Calculated properties

bare Pd(111), ordered monolayer of the phosphonic acid C6H7O3P (R-PO(OH)2 → RPO3H* + ½ H2, R = phenyl)
functional: rev-vdW-DF2
remark: not checked against measurements; r2SCAN+rVV10's magnetism here may be an artefact; a small difference, which magnifies errors; at one density or more, without spin, though the layer may be magnetic
reaction energy per added molecule (on going from 3.81 to 4.36 per nm², negative if favourable): -0.5 eV
reaction energy per added molecule (on going from 4.36 to 5.09 per nm², negative if favourable): -1.0 eV

(110) face of bare molybdenum, ordered monolayer of the phosphonic acid C11H26NO3P (R-PO(OH)2 → RPO3H* + ½ H2, R = 11-aminoundecyl)
functional: BEEF-vdW on rev-vdW-DF2 geometries
remark: not checked against measurements; a small difference, which magnifies errors
reaction energy per added molecule (on going from 3.58 to 4.09 per nm², negative if favourable): -4.2 eV
reaction energy per added molecule (on going from 4.09 to 4.77 per nm², negative if favourable): -3.2 eV

uncoated NiAl(110) substrate, ordered monolayer of the phosphonic acid C11H26NO3P (R-PO(OH)2 → RPO3H* + ½ H2, R = 11-aminoundecyl)
functional: rev-vdW-DF2
remark: not checked against measurements; a small difference, which magnifies errors
reaction energy per added molecule (on going from 3.46 to 4.33 per nm², negative if favourable): -3.7 eV

bare rutile SnO2(110), ordered monolayer of the sulfonic acid C6H6O3S (R-SO3H → RSO3* + H*, R = phenyl, H* on a surface anion)
functional: r2SCAN+rVV10 on rev-vdW-DF2 geometries
remark: not checked against measurements; sensitive to the slab's thickness; a small difference, which magnifies errors
reaction energy per added molecule (on going from 2.33 to 3.11 per nm², negative if favourable): -2.2 eV